Computed values

formula & case & method & remark & result \\
\hline
Ge(100)(2×1) with two Br atoms per dimer (one on each Ge) & etch step (*Ge)2(*GeBr)GeBr + H(g) → (*Ge)(*GeBr)GeHBr + *Ge• (H• breaking the Ge-Ge back bond), 1.28 nm² surface cell & RPBE//r2SCAN+rVV10 & not checked against measurements & ΔE$_{ads}$ prior to reaction (< 0 when bound) 0.09 eV; E(product) − E(separated reactants) -0.69 eV \\
hydroxylated α-Al2O3(0001), with 15.3 bridging OH per nm² & reaction O-H* + [Cu(iPr-amd)]2 → O-Cu2(iPr-amd)* + HiPr-amd (first ligand exchange; iPr-amd = N,N'-diisopropylacetamidinato), 1.37 nm² cell & RPBE//r2SCAN+rVV10 & not checked against measurements & adsorption energy of the reactant before it reacts (negative values mean binding) 1.29 eV; reaction energy with both reactants and products at infinite separation 0.75 eV; E(separated products, best site found) − E(separated reactants) 0.69 eV; reaction energy to the adsorbed product state, referenced to the separated reactants, before desorption 2.64 eV; desorption energy of the gaseous product -1.89 eV \\
SiO$_{2}$ (amorphous, F coverage 4.1 nm⁻²) & etch step (*O)3SiF + CHF3(g) → (*O)2SiF2 + *OCHF2 (CHF3 breaking the Si-O back bond), Si site, starting coordination 1 F (1.56 Å) + 3 O (1.61, 1.62, 1.64 Å), rupture of the 1.64 Å bond, lateral cell area 1.45 nm² & HSE06-D3(BJ)//r2SCAN+rVV10 with a CCSD(T) cluster correction & not checked against measurements; one patch of a glass that a learned potential made; one site of one small amorphous model; the surface is metastable, as it has a lower form & ΔE$_{ads}$ prior to reaction (< 0 when bound) -0.32 eV; E(product) − E(separated reactants) -1.30 eV \\
amorphous Si$_{2}$N$_{2}$O with NH$_{2}$, OH and NH surface densities of 1.7, 3.4 and 3.4 nm⁻², respectively & etch step (*N)(*O)2SiF + H2O(g) → (*O)2SiF(OH) + *NH (H2O breaking the Si-N back bond), initial d(Si–F) = 1.59 Å, d(Si–O) = 1.62 and 1.62 Å, d(Si–N) = 1.70 Å at the reacting Si, cleaved bond 1.70 Å, cell area 1.18 nm² & HSE06-D3(BJ)//r2SCAN+rVV10 & not checked against measurements; one patch of a glass that a learned potential made; one site of one small amorphous model; the surface is metastable, as it has a lower form & ΔE$_{ads}$ prior to reaction (< 0 when bound) -0.82 eV \\
Si(100)(2×1) with two H atoms per dimer (one on each Si) & etch step H2O2(g) → H2O (near the surface, with no covalent bond to it) + O (on the site's neighbour Si and the site's own Si), with the surface's Si-Si (the named bond) parted (the first reaction of H2O2 near the Si-Si back bond of (*Si)2(*SiH)Si(OH)), 1.18 nm² surface cell & HSE06-D3(BJ)//r2SCAN+rVV10 & not checked against measurements & ΔE$_{ads}$ prior to reaction (< 0 when bound) -0.46 eV; E(product) − E(separated reactants) -5.21 eV \\
otherwise clean GaAs(001) c(4x4)α & reaction H2(g) + CH3* → H* + CH4(g) (exchange with a surface group; the molecule's H atom bonds to the surface group's C atom, and the rest of the molecule stays on the surface) at a surface Ga atom, adjacent As capped with H, central dimer of the block, 1.28 nm² supercell & HSE06-D3(BJ)//r2SCAN+rVV10 & not checked against measurements & adsorption energy of the reactant before it reacts (negative values mean binding) -0.09 eV; reaction energy with both reactants and products at infinite separation 0.65 eV; E(separated products, best site found) − E(separated reactants) -0.30 eV; reaction energy to the adsorbed product state, referenced to the separated reactants, before desorption 0.42 eV; desorption energy of the gaseous product 0.23 eV \\
clean InP(110) & reaction Mg(C5H5)2(g) → MgC5H5* + C5H5* (dissociative adsorption; MgC5H5 goes to the In atom and C5H5 to the P atom) at two top atoms that face each other across a trough (bare In and bare P), 1.47 nm² cell & rev-vdW-DF2//r2SCAN+rVV10 & not checked against measurements & adsorption energy of the reactant before it reacts (negative values mean binding) -0.95 eV; energy of the product relative to the separated reactants 0.15 eV \\
LaF$_{3}$(0001) & ligand transfer F* + B(CH3)3 → CH3* + BF(CH3)2, which hands CH3 to a top La atom (originally bonded to 9 F), 1.33 nm² surface cell & rev-vdW-DF2//r2SCAN+rVV10 & not checked against measurements & ΔE$_{ads}$ before reaction (negative if bound) -0.55 eV; energy of the separated products relative to the separated reactants 1.39 eV; reaction energy to the adsorbed products, referenced to the separated reactants, excluding desorption 0.98 eV; product desorption energy 0.42 eV \\
fluorinated (111) facet of bixbyite In$_{2}$O$_{3}$ carrying 3.4 F per square nanometre & ligand transfer F* + SiHCl(CH3)2 → H* + SiFCl(CH3)2, which hands H to a top In atom (originally bonded to 3 O and 3 F), 1.78 nm² surface cell & rev-vdW-DF2//r2SCAN+rVV10 & not checked against measurements; the reagent may bind far more strongly at the surface's O & ΔE$_{ads}$ before reaction (negative if bound) -0.38 eV \\
AlN(0001) with 75 % F coverage relative to top-layer Al & ligand transfer F* + BCl3 → Cl* + BFCl2, which hands Cl to a top Al atom (originally bonded to 3 N and 3 F), 1.33 nm² surface cell & rev-vdW-DF2//r2SCAN+rVV10 & not checked against measurements; the polar slab has an unscreened field & ΔE$_{ads}$ before reaction (negative if bound) -1.83 eV; energy of the separated products relative to the separated reactants -0.49 eV; reaction energy to the adsorbed products, referenced to the separated reactants, excluding desorption -1.90 eV; product desorption energy 1.41 eV \\
amorphous HfO$_{2}$ film surface carrying 6.7 fluorine atoms per nm² & etch step *HfF5 + HF(g) → *HfF5-F + H (on 1 O) (HF splitting its H-F bond), at a site where one Hf atom starts bonded to F at 1.89, F at 2.06, F at 2.09, F at 2.15, F at 2.16, O at 1.96 Å, 1.19 nm² cell & rev-vdW-DF2//r2SCAN+rVV10 & not checked against measurements; one patch of a glass that a learned potential made; one site of one small amorphous model; the surface is metastable, as it has a lower form & ΔE$_{ads}$ before reaction (negative if bound) -0.42 eV; E(product) − E(separated reactants) -0.44 eV \\
hydroxylated hexagonal-phase La$_{2}$O$_{3}$ (0001) (OH coverage = 10.0 nm⁻²) & reaction O-Zr(NMe2)3* + H2O → O-Zr(NMe2)2(OH)* + HNMe2 (co-reactant's ligand exchange; following O-H* + Zr(NMe2)4 → O-Zr(NMe2)3* + HNMe2; the grafted Zr is bonded to one O and two OH of the surface), 1.20 nm² surface cell & rev-vdW-DF2//r2SCAN+rVV10 & not checked against measurements & adsorption energy of the reactant before it reacts (negative values mean binding) -0.81 eV; reaction energy with both reactants and products at infinite separation -0.66 eV; reaction energy to the adsorbed product state, referenced to the separated reactants, before desorption -0.72 eV; desorption energy of the gaseous product 0.05 eV \\
β-Si3N4(0001) with 6.0 NH2 and 6.0 NH per nm² & reaction N-SiH2Me* + NH3 → N-SiHMe(NH2)* + H2 (co-reactant's ligand exchange; following N-H* + SiH3Me → N-SiH2Me* + H2; the grafted Si is bonded to one NH of the surface), 1.50 nm² cell & HSE06-D3(BJ)//r2SCAN+rVV10 & not checked against measurements & ΔE$_{ads}$ of the pre-reaction complex (negative when bound) -0.30 eV; E$_{rxn}$ (non-interacting reactants to non-interacting products) -0.38 eV; reaction energy at the best site found, after byproduct desorption and relative to the separated reactants -0.46 eV; ΔE$_{rxn}$ from separated reactants to products still adsorbed on the surface -0.45 eV; desorption energy of the gas-phase product 0.07 eV \\
ZnF2(110) & ligand transfer F* + AlCl3 → Cl* + AlFCl2, which hands Cl to a top Zn atom (originally bonded to 5 F), 1.65 nm² cell & r2SCAN+rVV10 & not checked against measurements & ΔE$_{ads}$ before reaction (negative if bound) -2.89 eV; energy of the separated products relative to the separated reactants -0.49 eV \\
hydroxylated anatase TiO$_{2}$(001) surface with a terminal OH density of 4.7 nm⁻² & reaction O-H* + TiBr4 → O-TiBr3* + HBr (first ligand exchange), 1.28 nm² surface cell & r2SCAN+rVV10 & not checked against measurements; other bonds change too & adsorption energy of the reactant before it reacts (negative values mean binding) -0.95 eV \\
otherwise H-covered 3C-SiC(001)-2×1 & reaction SiH3Cl(g) → SiH3* + Cl* (dissociative adsorption) at the two atoms of one dimer (bare Si and bare Si), 1.52 nm² surface cell & r2SCAN+rVV10 & not checked against measurements & adsorption energy of the reactant before it reacts (negative values mean binding) -0.60 eV; energy of the product relative to the separated reactants -3.10 eV \\
otherwise H-saturated Ge(001)(2×1) & reaction BCl3(g) → BCl2* + Cl* (dissociative adsorption; BCl2 goes to the Ge atom and Cl to the Sn atom) at the two atoms of one dimer (bare Ge and bare Sn), 2.56 nm² surface cell & RPBE//r2SCAN+rVV10 & not checked against measurements & adsorption energy of the reactant before it reacts (negative values mean binding) 0.26 eV; energy of the product relative to the separated reactants -0.54 eV \\
dimerized Si$_{0.5}$Ge$_{0.5}$(100)-(2×1) with all dimer atoms singly capped by hydrogen & etch step (*Ge)2(*SiH)Ge• + SF4(g) → (*Ge)2(*SiH)GeF + SF3(g) (the dangling bond taking F from SF4), 1.22 nm² surface cell & HSE06-D3(BJ)//r2SCAN+rVV10 & not checked against measurements; one random arrangement of the alloy & ΔE$_{ads}$ prior to reaction (< 0 when bound) -0.37 eV \\
LiF(100) & ligand transfer F* + HfCl4 → Cl* + HfFCl3, which hands Cl to a top Li atom (originally bonded to 5 F), 1.18 nm² surface cell & r2SCAN+rVV10 & not checked against measurements & ΔE$_{ads}$ before reaction (negative if bound) -1.00 eV; energy of the separated products relative to the separated reactants 0.10 eV \\
clean In0.5Ga0.5P(110) & reaction Ga(CH3)3(g) → Ga(CH3)2* + CH3* (dissociative adsorption; Ga(CH3)2 goes to the P atom and CH3 to the Ga atom) at two bonded surface atoms (bare Ga and bare P), 1.36 nm² cell & ωB97M-V//r2SCAN+rVV10 & not checked against measurements; one random arrangement of the alloy & adsorption energy of the reactant before it reacts (negative values mean binding) -1.17 eV \\
surface-fluorinated monoclinic ZrO$_{2}$($\bar{1}$11) (F coverage: 18.0 atoms/nm²) & ligand transfer F* + AlCl(CH3)2 → CH3* + AlFCl(CH3), which hands CH3 to a top Zr atom (originally bonded to 5 F and 3 O; already with 2 CH3 in place of as many F), 1.33 nm² surface cell & HSE06-D3(BJ)//r2SCAN+rVV10 & not checked against measurements; the starting surface has a lower form; the surface is metastable, as it has a lower form & ΔE$_{ads}$ before reaction (negative if bound) -1.49 eV \\
uncovered GaN (10$\bar{1}$0) crystal face & etch step SF6(g) → F (on 1 Ga) + SF5 (on 1 N) (SF6 breaking its S-F bond), 0.99 nm² surface cell & HSE06-D3(BJ)//r2SCAN+rVV10 & not checked against measurements & ΔE$_{ads}$ prior to reaction (< 0 when bound) -0.31 eV; E(product) − E(separated reactants) -2.19 eV \\